First-principles data

According to r2SCAN+rVV10//rev-vdW-DF2, the surface reaction SiH₃CH₃(a) → SiH₂CH₃(a) + H(a) on the Si termination of NbSi₂(10-12) in the presence of 13.7 preadsorbed Si atoms per nm² (lateral cell area: 1.53 nm²) (remark: not checked against measurements; the layer has a lower arrangement that the search missed) has a reaction energy for separately adsorbed reactants and products of -1.04 eV.
According to optB88-vdW//rev-vdW-DF2, the bond scission of adsorbed CF₃C(O)₂CHC(CF₃)O that gives CF₃C(O)₂CC(CF₃)O* and H* on iridium (100) (remark: not checked against measurements) has a reaction energy for separately adsorbed reactants and products of -0.12 eV.
According to RPBE//r2SCAN+rVV10, the reaction O-H* + O-Ga(OH)2* → (O)2Ga(OH)* + H2O (condensation; following O-H* + GaMe3 → O-GaMe2* + CH4 and then O-GaMe2* + H2O → O-GaMe(OH)* + CH4 and then O-GaMe(OH)* + H2O → O-Ga(OH)2* + CH4; the grafted Ga is bonded to one O and one OH of the surface) on hydroxylated monoclinic HfO2(-111), with 2.3 terminal OH and 2.3 bridging OH per nm² (1.31 nm² cell) (remark: not checked against measurements) has a reaction energy with products at infinite separation of 1.79 eV, a surface reaction energy excluding product desorption of 1.11 eV and an energy needed to release the adsorbed product into the gas phase of 0.68 eV.
According to r2SCAN+rVV10//rev-vdW-DF2, the reaction SiH₃Cl* → SiH₃* + Cl* on Si-terminated CoSi₂(111) precovered with 1.3 iPr-amd per nm² (1.49 nm² cell, iPr-amd: N,N'-diisopropylacetamidinate) (remark: not checked against measurements) has a reaction energy for separately adsorbed reactants and products of -0.93 eV.
At the rev-vdW-DF2 level, the reaction SiClN(CH3)2* → N(CH3)2* + SiCl* on Sc/Si-terminated ScSi(010) (axes c < a < b) (remark: not checked against measurements; a bond is so stretched that an adsorbate may be little more than its pieces) shows a reaction energy for separately adsorbed reactants and products of -0.83 eV.
At the optB88-vdW//rev-vdW-DF2 level, cyclo[C(CH₃)N(CH₃)SiHN(CH₃)]* → cyclo[C(CH₃)N(CH₃)SiN(CH₃)]* + H* on the Ni/Si-terminated NiSi(010) surface (axes b < a < c) (remark: not checked against measurements) shows a reaction energy for separately adsorbed reactants and products of 0.16 eV.
At the RPBE//rev-vdW-DF2 level, the reaction Ta(NH2)I5* → Ta(NH2)I4* + I* on N-terminated ε-TaN(10-11) (remark: this method puts whole depositions too far uphill) shows a reaction energy for separately adsorbed reactants and products of -3.02 eV.
At the HSE06-D3(BJ)//r2SCAN+rVV10 with a ωB97M-V cluster correction level, the etch step (*Si)SiI3 + HI(g) → *SiH + SiI4(g) (HI breaking the last Si-Si back bond; once the site has reacted with 2 HI) on H/Si(111) at a coverage of one H on every top-layer Si atom (1.15 nm² slab model) (remark: not checked against measurements; may include the relief of strain in an etched pit; other bonds change too) shows a reaction energy ΔEr (free reactants to adsorbed products, desorption excluded) of -1.01 eV.
According to rev-vdW-DF2 on r2SCAN+rVV10 geometries, the reaction Si-O + CH3OH → Si-OCH3 + H-O of one molecule with one Si-O bond in organosilicate glass (SiCOH) with 25% of the bridging O atoms replaced by CH₂ (Si₃₂C₁₆O₄₈H₃₂ supercell) (representative scissile bond of 1.62 Å, attacked Si center 4-fold coordinated by O, departing O 2-fold by Si with a bond angle of 128°) (remark: the same calculation in r2SCAN+rVV10 missed its lab check on reaction energies; the glass is a bond-switching model) has a ΔEr with respect to the isolated gas molecule and the empty glass host (exothermic if < 0) of 0.99 eV.
At the RPBE//rev-vdW-DF2 level, the reaction AlCl3F* → AlCl3* + F* on Al/Ru-terminated RuAl(110) (remark: this method puts whole depositions too far uphill) shows a reaction energy for separately adsorbed reactants and products of 0.41 eV.
According to r2SCAN+rVV10, the reaction Si-H + CH3OH → Si-OCH3 + H2 of one molecule with one Si-H bond in hydrogenated amorphous silicon carbide (SiC:H) with 42% H (modelled as Si40C44H60) (lowest found in a search over such bonds) (remark: this method missed its lab check on reaction energies; the glass is a bond-switching model) has a ΔE_rxn (vs. free molecule + empty glass, by-product removed to the gas phase, negative = favourable) of -1.08 eV.
At the RPBE//rev-vdW-DF2 level, the reaction CH3C(CH2)NH* → CH2C(CH2)NH* + H* on Hf/N-terminated HfN(100) (remark: not checked against measurements) shows a reaction energy for separately adsorbed reactants and products of 0.00 eV.
According to RPBE//rev-vdW-DF2, the isomerization of adsorbed cyclo[C(CH₃)N(CH₃)SiN(CH₃)] to adsorbed SiN(C(CH₃)(NCH₃))(CH₃) on the (0001) facet of Co (remark: not checked against measurements) has a reaction energy for separately adsorbed reactants and products of -0.80 eV.
At the RPBE//rev-vdW-DF2 level, the reaction Al(C2H5)2(acac)* → Al(C2H5)(acac)* + C2H5* on Al-terminated NiAl(100) (acac: acetylacetonate) (remark: this method puts whole depositions too far uphill) shows a reaction energy for separately adsorbed reactants and products of -0.75 eV.
According to RPBE//rev-vdW-DF2, the reaction Mo((CH3)3CN)(N(CH3)2)2* → Mo(N(CH3)2)2* + (CH3)3CN* on Mo/Si-terminated tetragonal MoSi2(110) (remark: this method puts whole depositions too far uphill) has a reaction energy for separately adsorbed reactants and products of -0.47 eV.
According to RPBE//r2SCAN+rVV10, the etch step (*Ge)(*GeH)2Ge• + ClF3(g) → (*Ge)(*GeH)2GeF + ClF2(g) (the dangling bond taking F from ClF3) on Ge(110), with one H on each top Ge atom (1.36 nm² cell) (remark: not checked against measurements; a structure isn't fully relaxed; other bonds change too) has a ΔE_rxn with reactants and products at infinite separation of -2.66 eV and an energy required to desorb the volatile reaction product of 1.53 eV.